{"compound": "GeBiSbTe4", "system": "gold substituting for germanium in a sheet, 1 out of 4", "method": "LAK", "remark": "doubtful", "WF [eV]": 5.14}
{"compound": "ZrSSe", "space_group": "P-3m1", "method": "DFT-LDA", "atomic volume [Å^3/atom]": 22.3}
{"compound": "zinc blende ZnSe", "system": "(110) slab, t_film = 10.0 Å", "method": "r²SCAN", "theoretical E_gap [eV]": 2.32, "experiment": "ZnSe (F-43m): band gap 2.7 eV (p-type)"}
{"compound": "tausonite (TiSrO3)", "method": "RPBE", "theoretical largest gap near EF [eV]": 1.820, "theoretical E_LUMO − E_HOMO [eV]": 1.820, "experiment": "band gap 3.2 eV (cubic perovskite)"}